aqueous oxidation of the Si-Si bond of SiF3-SiH2PH2 (a cluster model of phosphorus-doped silicon) by peracetic acid, 3 extra explicit H2O, [etchant] = 1 M, multistep oxidation pathway by r²SCAN-D4/SMD//B3LYP-D4 (remark: this method missed its lab check; the change with temperature is unreliable) → log10 of the Eyring rate constant per bond (s⁻¹) at 80 °C and 1 M etchant 7.6
Si–O bond cleavage by H3PO4 in the low-k organosilicate cluster model Si(OSiH3)2(CH3)-OSiH3 in aqueous solution, associative pathway, 3 additional explicit waters, etchant concentration 1 mol/L by r²SCAN-D4/SMD//B3LYP-D4 (remark: this method missed its lab check; the change with temperature is unreliable) → log10 of the Eyring rate constant per bond (s⁻¹) at 80 °C and 1 M etchant -1.3, log10 of the Eyring rate constant per bond (s⁻¹) at 160 °C and 1 M etchant -0.7
cleavage of the Si-O bond in the HSQ model cluster SiH2(OSiH3)-OSiH3 by aqueous F⁻, associative pathway, 3 additional explicit waters, etchant concentration 1 mol/L by PBE0-D3(BJ)/SMD//B3LYP-D4 (remark: this method missed its lab check; the change with temperature is unreliable; rough, as its top isn't a saddle) → log10 of the Eyring rate constant per bond (s⁻¹) at 80 °C and 1 M etchant 1.3
B–O bond cleavage in B(OH)2-OSi(OH)3 (a borosilicate glass cluster model) by HF in aqueous solution, etchant 1 mol dm⁻³, 1 additional explicit solvent water, associative mechanism by ωB97M-V/C-PCM//B3LYP-D4 (remark: this method missed its lab check; the change with temperature is unreliable) → log10 of the Eyring rate constant per bond (s⁻¹) at 80 °C and 1 M etchant 0.1